r2SCAN predicts that a (0001) slab of hexagonal Na3Sb in P63/mmc (18.9 Å film) has an E_vac − E_CBM of 1.87 eV. Experimentally, Na3Sb (P63/mmc) has an electron affinity of 2.1 eV.
PBE+D3 predicts that a (11-20) slab of Zn2SeTe in P3m1 (4.1 Å film) has an E_vac − E_CBM of 3.01 eV.
PBE gives a (100) slab of Ga2BAs3 in Imm2 (7.6 Å film) an E_vac − E_CBM of 4.34 eV.
PBE gives a (11-20) slab of lithium gallium sulfide (LiGaS2) in R3m (9.0 Å film) an E_vac − E_CBM of 4.03 eV.
HSE06@PBE predicts that a (11-20) slab of beryllium zinc oxide (BeZnO2) in P3m1 (4.5 Å film) has an E_vac − E_CBM of 3.25 eV.
HSE06 predicts that a (100) slab of cadmium zinc telluride (CdZn4Te5) in I-4m2 (8.9 Å film) has an E_vac − E_CBM of 3.34 eV.
PBE predicts that a (100) film of SrCdGeTe4 (about 13 Å thick (on the ordered crystal's own axes)) has an E_vac − E_CBM of 4.78 eV.
PBEsol predicts that the (11-20) surface of Mg2Zn3S5 in R3m (5.8 Å film) has an E_vac − E_CBM of 3.29 eV.